Calculated properties

With PBE0-D3(BJ), we obtain for the gas-phase reaction La(iPr)3 → LaH(iPr)2 + propene a magnitude of the transition state's imaginary frequency of 143 cm-1, a C-H distance in the transition state (breaking bond) of 2.131 Å, a La-C distance in the transition state (breaking bond) of 2.764 Å and a La-H distance in the transition state (forming bond) of 2.144 Å. With PBE0-D3(BJ), we obtain for the gas-phase reaction Be(OiPr)2 → BeH(OiPr) + Me2CO a magnitude of the transition state's imaginary frequency of 227 cm-1, a C-H distance in the transition state (breaking bond) of 2.228 Å, a Be-O distance in the transition state (breaking bond) of 1.681 Å and a Be-H distance in the transition state (forming bond) of 1.397 Å. With PBE0-D3(BJ), we obtain for the gas-phase reaction Co(MeCp)2 + H2O → Co(MeCp)(OH) + MeCpH (remark: a ground state's spin is unsure) a magnitude of the transition state's imaginary frequency of 1101 cm-1, a O-H distance in the transition state (breaking bond) of 1.329 Å, a Co-C distance in the transition state (breaking bond) of 3.028 Å, a C-H distance in the transition state (forming bond) of 1.302 Å and a Co-O distance in the transition state (forming bond) of 1.883 Å. With PBE0-D3(BJ), we obtain for the gas-phase reaction Zr(OMe)4 + NH3 → Zr(NH2)(OMe)3 + MeOH a magnitude of the transition state's imaginary frequency of 644 cm-1, a N-H distance in the transition state (breaking bond) of 1.387 Å, a Zr-O distance in the transition state (breaking bond) of 2.258 Å, a O-H distance in the transition state (forming bond) of 1.124 Å and a Zr-N distance in the transition state (forming bond) of 2.256 Å.